DFT results

According to HSE06+D3, hexagonal WMoTe₂Se₂ in P6̄m2 has an enthalpy of formation of -0.46 eV per atom.

At the r²SCAN+rVV10 level, trigonal Cu₇Ni₂Te₁₂ in P3̄1m shows an enthalpy of formation of -0.04 eV per atom.

At the DFT-r2SCAN level, triclinic thallium antimony sulfide shows an enthalpy of formation of -0.42 eV per atom.

At the r²SCANh level, orthorhombic InAl₂As₃ in Cmc2₁ shows an enthalpy of formation of -0.57 eV per atom.